First-principles data

Within r2SCAN, the Mg-Ag-Sn compound Mg6Ag5Sn [#71] is found to have a reflectance (450 nm) of 80 %, a reflectance (550 nm) of 80 %, a reflectance (633 nm) of 78 % and a reflectance (650 nm) of 77 %.